DFT results

Sc$_{3}$InAl$_{2}$N$_{6}$ (space group P4mm), +1.6% equibiaxial strain in (001), other strain components zero / DFT-PBE / computed smallest valence-to-conduction band gap at the same k-point 0.517 eV
PtSSe, nanosheet, in-plane strain: +1.6%, biaxial / rev-vdW-DF2 (remark: without LO-TO splitting) / highest optical phonon frequency at Γ 311 cm^-1
La$_{4}$HfTi$_{3}$O$_{14}$ (space group R$\bar{3}$m), ε$_{biax}$ = -3.6% in the (0001) plane / DFT (r2SCAN) / computed band gap E$_{g}$ 3.5 eV
In$_{2}$Al$_{2}$BN$_{5}$ (space group R3m) / DFT-PBE / density ρ 5.133 g cm⁻³ / average nearest-neighbour interatomic distance 1.844 Å / cell length a 3.204 Å / cell parameter along the c axis 39.79 Å / ⟨d$_{NN}$⟩ (In site, 4-fold coordination) 2.110 Å